Compound	Case	Theory	Remark	Electron affinity (EA) [eV]
W3Se5S	2D form, +1% biaxial strain in its plane	rSCAN	doubtful	3.64
MoSeTe	2D form	PBE	doubtful	3.50
MoSSe	2D form	HSE06@PBE	-	3.73
ScInS3	2D form	RPBE	doubtful	4.14
WTe2	2D form	revPBE	-	3.58
ordered InTe0.5Se0.25S0.25	2D form	PBE	doubtful	4.30
CaAl2S4	2D form	SCAN	-	3.27
GeBiSbTe4	2D form, +2% uniaxial strain in its plane, at right angles to a shortest lattice vector, other dimensions held	LDA	doubtful	5.39
WMoSe4	sheet	HSE06	-	3.50
ordered MoSe1.5Te0.5	2D form	LDA	doubtful	4.36
SnSe	sheet	PBEsol	-	3.52
BiIn2SbTe6	sheet, +2% uniaxial strain along a shortest lattice vector	PBE	doubtful	5.12
In3Se2S	sheet, +0.5% biaxial strain in its plane	PBEsol	doubtful	4.54
In6TeS5	sheet, -0.75% uniaxial strain along a shortest lattice vector	HSE06@PBE	doubtful	4.05
ordered GeS0.75Se0.25	2D form	r²SCAN+rVV10	-	3.40
ordered Ga2Se1.5Te1.5	2D form, on the lattice of Sb4Se3Te3	HSE06	doubtful: a control may not isolate what it is meant to, or may not be quite as described	4.76